First-principles data

W$_{7}$Ti (space group Cmmm), Ta at the W position (site 1 of 4), 14.3% Ta; DFT (LDA); density of states within about 0.4 eV of the Fermi level: 0.648 states/eV per atom
WRe2O9 (space group P4/mmm), N substituting for O (site 1 of 4), 5.56% N; DFT-PBE; density of states within about 0.4 eV of the Fermi level: 0.170 states/eV per atom
In$_{8}$CuCoPd$_{2}$ (space group P422); DFT-PBEsol; density of states within about 0.4 eV of the Fermi level: 0.513 states/eV per atom
Al$_{12}$Nb (space group Im$\bar{3}$); optB88-vdW; density of states within about 0.4 eV of the Fermi level: 0.452 states/eV per atom
AuPt (space group P4/mmm); WC (remark: doubtful); density of states within about 0.4 eV of the Fermi level: 0.810 states/eV per atom
Al$_{2}$Ru$_{2}$Mo$_{2}$WNb (space group P$\bar{4}$m2), Zn at the Al position (site 1 of 2), 25% Zn; DFT-PBEsol; density of states within about 0.4 eV of the Fermi level: 0.929 states/eV per atom
ReMoS$_{2}$Te$_{2}$ (space group Imm2), neutral Te vacancy (next to 2 Mo and 1 Re), 24-atom cell; DFT-r2SCAN; density of states within about 0.4 eV of the Fermi level: 0.328 states/eV per atom
Sn$_{2}$Cu$_{2}$AgAu$_{3}$ (space group Pm); WC; density of states within about 0.4 eV of the Fermi level: 0.271 states/eV per atom
NbWMo2S8 (space group Pmm2), Bi substituting for S (next to 1 Mo and 2 Nb), 1 in 16; vdW-DF-C09; density of states within about 0.4 eV of the Fermi level: 0.247 states/eV per atom
Si4GeC3 (space group P-43m); DFT-PBEsol (remark: doubtful); density of states within about 0.4 eV of the Fermi level: 0.120 states/eV per atom
barringerite (diiron phosphide), neutral P vacancy (site 2 of 2), 27-atom cell; WC; density of states within about 0.4 eV of the Fermi level: 0.958 states/eV per atom; spin polarisation near the Fermi level: -25.37 %; net spin moment of the cell: 27.66 μB; largest spin moment on one atom: 2.232 μB
ordered Hf$_{0.5}$Ti$_{0.5}$NbSi$_{2}$ (space group R3m); DFT-r2SCAN; density of states within about 0.4 eV of the Fermi level: 0.510 states/eV per atom
WNbSSe$_{3}$ (space group P3m1), I at the S position, 1 in 4; PBE+D3(BJ); density of states within about 0.4 eV of the Fermi level: 0.358 states/eV per atom
ScZr$_{3}$Hf$_{4}$Si$_{4}$Ge$_{4}$ (space group Cm); DFT-PBEsol; density of states within about 0.4 eV of the Fermi level: 0.330 states/eV per atom; energy of mixing from HfZrSiGe and HfScSiGe in the Pmn21 structure: -1.225 meV/atom
C15 ZrV2 (space group Fd-3m), Mo substituting for Zr, 1 in 8; DFT-r2SCAN (remark: doubtful); density of states within about 0.4 eV of the Fermi level: 1.603 states/eV per atom
VSiC$_{2}$ (space group R3m); DFT-PBE; density of states within about 0.4 eV of the Fermi level: 0.487 states/eV per atom
beta-tin Si (space group I41/amd), Mn substituting for Si, 1 in 32; DFT-r2SCAN; density of states within about 0.4 eV of the Fermi level: 0.339 states/eV per atom; spin polarisation near the Fermi level: -6.01 %; net spin moment of the cell: 2.851 μB; largest spin moment on one atom: 3.059 μB
PbSnGe$_{2}$Si$_{2}$ (space group Cm); DFT-r2SCAN; density of states within about 0.4 eV of the Fermi level: 0.053 states/eV per atom; energy of mixing from SnGeSi and PbGeSi in the Cm structure: 6.833 meV/atom
SrSnPb2 (space group P4/mmm); DFT-PBE (remark: doubtful); density of states within about 0.4 eV of the Fermi level: 0.494 states/eV per atom
Zr4Ti4N5 (space group P-4m2); DFT-r2SCAN; density of states within about 0.4 eV of the Fermi level: 0.567 states/eV per atom
OsZrP (space group P31m), S at the P position (next to 6 Os and 3 Zr), 1 in 9; LAK (remark: doubtful: the average over energy may be far from the value at the Fermi level itself, and can even change the other way); density of states within about 0.4 eV of the Fermi level: 0.425 states/eV per atom
Sc$_{5}$Lu$_{3}$Te (space group P$\bar{6}$2m); WC; density of states within about 0.4 eV of the Fermi level: 1.221 states/eV per atom
ordered MnCoAl$_{1.5}$In$_{0.5}$ (space group Fmmm); DFT-PBE; density of states within about 0.4 eV of the Fermi level: 0.789 states/eV per atom; spin polarisation near the Fermi level: -41.20 %; largest spin moment on one atom: 1.949 μB; energy of mixing from MnCoAl2 and MnCoIn2 in the P4/mmm structure: 84.46 meV/atom
ordered W$_{0.75}$Mo$_{0.25}$B$_{2}$ (space group P3m1), neutral W vacancy (site 2 of 3), 48-atom cell; DFT-PBE; density of states within about 0.4 eV of the Fermi level: 0.279 states/eV per atom